Within HSE06@PBE, B3 zinc(II) oxide (+2% biaxial strain parallel to (111)) is found to have a calculated band-gap energy of 2.22 eV. Measurements on unstrained ZnO (zinc blende, F-43m) find a band gap of 3.27 eV. Within r²SCAN0, AgScNb2O7 (space group I-4m2) (at 2.5 GPa) is found to have a calculated band-gap energy of 2.87 eV. 8H-zinc sulphide was studied in HSE06, where its calculated band-gap energy equals 3.42 eV. When it is measured, the band gap is 3.83 eV (8H). Within PBEsol, a two-dimensional structure of molybdenum disulphide (both in-plane lattice constants changed by +2.4%) is found to have a calculated band-gap energy of 1.31 eV. Within HSEsol, a two-dimensional structure of ordered GeS₀.₅Se₀.₅ (both in-plane lattice constants changed by +1%) is found to have a calculated band-gap energy of 1.56 eV. CoNi₅O₆ (space group P3̄m1, No. 164) (+2.4% biaxial strain parallel to (0001)) was studied in PBEsol, where its calculated band-gap energy equals 0.00 eV. magnesium ferrite (space group I4₁/amd, No. 141) (uniaxial strain ∥ [100]: -2.4%, transverse dimensions constant) was studied in PBEsol, where its calculated band-gap energy equals 0.00 eV. ordered KO₃I₀.₅Br₀.₅ (space group Cm, No. 8) was studied in HSE06@PBE, where its calculated band-gap energy equals 3.41 eV. HfSi₃O₈ (space group P3m1, No. 156) was studied in r²SCAN, where its calculated band-gap energy equals 5.06 eV. Within PBE+D3(BJ), GaAl₂P₂Sb (space group Imm2, No. 44) (at the lattice parameters of GaAl₂P₂As) is found to have a calculated band-gap energy of 0.75 eV. Within HSE06@PBE, 3R-WS2 (space group R3m) is found to have a calculated band-gap energy of 1.36 eV. In experiments on WS2 (R3m), the optical gap is 2.07 eV (3R). Fe₄Co₃Ni (space group Cmmm, No. 65) (uniaxially strained by -0.75% along [010]) was studied in PBEsol, where its calculated band-gap energy equals 0.00 eV. Within PBE0@PBE, ordered Mg₀.₅Zn₀.₅Se (space group R3m, No. 160) (at 0.5 gigapascals) is found to have a calculated band-gap energy of 3.41 eV. HfWO₅ (space group I4mm, No. 107) was studied in r²SCAN+D3(BJ), where its calculated band-gap energy equals 2.00 eV. GaAl3Sb4 (space group Cc) was studied in TPSS, where its calculated band-gap energy equals 0.89 eV. Within HSE06@PBE, LaAgO₂ (space group R3̄m, No. 166) is found to have a calculated band-gap energy of 4.26 eV. Within r²SCANh, ordered PbHf₀.₅Ti₀.₅O₃ (space group Pmm2, No. 25) (uniaxially strained by -0.75% along [010]) is found to have a calculated band-gap energy of 3.50 eV. Within HSE06@PBE, 8H-silicon carbide (+1% biaxial strain parallel to (0001)) is found to have a calculated band-gap energy of 2.66 eV. When unstrained SiC (8H, P63mc) is measured, the band gap is 2.86 eV (indirect, exciton gap). Within LDA, PtOSe (space group P3m1, No. 156) (at the lattice parameters of PtOTe) is found to have a calculated band-gap energy of 0.00 eV. Within PBE, TaAgAl₂ (space group I4/mmm, No. 139) (at the lattice parameters of TaNiAl₂) is found to have a calculated band-gap energy of 0.00 eV. Within LDA, IrPtO₄ (space group Cmmm, No. 65) is found to have a calculated band-gap energy of 0.00 eV. anti-Ruddlesden-Popper Sr₄P₂O (+3% biaxial strain parallel to (001)) was studied in PBE+D3, where its calculated band-gap energy equals 1.04 eV. Within GW (G₀W₀@PBE), NaAuBr2 (space group R-3m) (at 2 GPa) is found to have a calculated band-gap energy of 2.10 eV. Within HSE06, BaSrHfTiO6 (space group P4/nmm) is found to have a calculated band-gap energy of 3.33 eV. A two-dimensional structure of gallium(II) telluride was studied in r²SCAN, where its calculated band-gap energy equals 1.79 eV. Within PBEsol+D3(BJ), ordered W₀.₅Mo₀.₅SeTe (space group P6̄m2, No. 187) (-2.25% biaxial strain parallel to (0001)) is found to have a calculated band-gap energy of 0.36 eV. Within HSE06@PBE, a two-dimensional structure of GeSb₂Se₂Te₂ (uniaxial strain of +2% in the sheet plane, transverse to the shortest primitive vector) is found to have a calculated band-gap energy of 0.74 eV. tetragonal Tl2201 was studied in PBE, where its calculated band-gap energy equals 0.00 eV. Within LDA, ordered Sr₂.₅Ca₀.₅Sn₀.₅Ge₀.₅O (space group Amm2, No. 38) is found to have a calculated band-gap energy of 0.00 eV. Within non-SCC DFTB+LJ (tight binding), a two-dimensional structure of boron nitride (both in-plane lattice constants changed by +2%) is found to have a calculated band-gap energy of 3.87 eV. Within HSE03, MgGa2SiO6 (space group P-6m2) (at 3 GPa) is found to have a calculated band-gap energy of 1.77 eV. Within PBEsol, ordered BaZr₀.₅Ti₀.₅S₃ (space group P3̄m1, No. 164) is found to have a calculated band-gap energy of 0.00 eV.